Simulation summary

With optB88-vdW//rev-vdW-DF2, we obtain for the reaction Al(N(CH3)2)(Cp)* → Al(Cp)* + N(CH3)2* on Al-terminated θ-CuAl2(001) (remark: the same calculation in rev-vdW-DF2 missed its lab check) an activation energy from the adsorbed reactant of 0.95 eV. Calculations on the etch step CH3F(g) → CH3 (on 1 O) + F (on 1 Ti) (CH3F breaking its C-F bond) on unmodified anatase TiO2(001) (1.28 nm² supercell) with r2SCAN+rVV10 (remark: not checked against measurements) yield an initial-state adsorption energy E_ads (negative values indicate binding) of -0.71 eV and a ΔE_rxn (separated reactants → product) of -2.58 eV. Calculations on an isolated pair of neutral In and Sn atoms (lowest electronic state found, spin-unrestricted) with scalar-relativistic LDA (remark: unlike r2SCAN's) yield a difference between the numbers of majority- and minority-spin electrons at 0.5 Å of 3 and a difference between the numbers of majority- and minority-spin electrons at 2.2 Å of 1. With r2SCAN meta-GGA, we obtain for Cu_i in diamond (C) (remark: the spin is unsure; a lower state may be missing) an unpaired electron number in the q = +1 state of 0.0, an unpaired electron number in the q = 0 state of 1, an unpaired electron number in the q = -2 state of 1, a Cu local moment for q = 0 (PAW sphere) of 0.14 Bohr magnetons and a Cu local moment for q = -2 (PAW sphere) of 0.14 Bohr magnetons. With optB88-vdW//r2SCAN+rVV10, we obtain for the reaction Ru(C5H5)* + H2 → RuH* + CpH on amorphous SiO2 with 4.1 OH per nm², carrying the product of O-H* + RuCp2 → O-Ru(C5H5)* + CpH (1.45 nm² cell) (remark: not checked against measurements; one patch of a glass that a learned potential made; the precursor's own reaction is doubtful; the slab has a lower form) an adsorbed-product state energy with respect to the isolated reactants of 0.06 eV, a net reaction energy with reactants and products at infinite separation of 4.10 eV, an overall reaction energy, separated reactants to separated products (annealed surface) of 2.92 eV and a by-product desorption energy of 4.04 eV. With HSE06+D3(BJ), we obtain for a Se vacancy near the interface of amorphous HfO2 on monolayer WSe2 (depth 1.6 Å in the WSe2 monolayer from interface 2, 3 W neighbours) (remark: one site in one model; this method missed its lab check) a vertical level above valence band of monolayer WSe2 (charge 0 to -1) of 1.48 eV, an ionic relaxation energy in charge state -1 after a vertical transition from charge state 0 of 0.27 eV, a vertical level above valence band of monolayer WSe2 (charge -1 to 0) of 0.94 eV, an ionic relaxation energy in charge state 0 after a vertical transition from charge state -1 of 0.26 eV and a ΔQ = (Σ mi ΔR_i²)^½ between charge states 0 and -1 of 3.0 amu^½ Å. Calculations on rhombohedral InGaZnO4 (R3m) with Sn substituting for 25% of the Ga (3.1×10²¹ dopants per cm³) (layered Ga/Zn ordering, periodically repeated neutral impurities, r2SCAN lattice of the pure host crystal, spin-orbit coupling not included) with HSE06 on r2SCAN geometries (remark: this method missed its lab check) yield a computed ΔEg (undoped host, same electron density, jellium background) of -0.244 eV, an absorption-edge blueshift for the pristine host with as many added electrons and a uniform compensating background of 1.878 eV, an electron effective mass from the plasma frequency (undoped host in jellium, same n) of 0.610 m_e and a bare plasma frequency ωp of the dopant-free host with equally many electrons in jellium of 2.63 eV. Calculations on the gas-phase dissociative ionization e⁻ + CoMe(CO)3 → Co(CO)3 + CH3⁺ + 2 e⁻ with B2GP-PLYP-D3(BJ)//ωB97X-D3(BJ) (remark: not checked against measurements; the double hybrid and the other functionals disagree; a ground state's spin is unsure; spin-contaminated) yield a reaction threshold energy from thermochemistry at 0 K of 12.67 eV.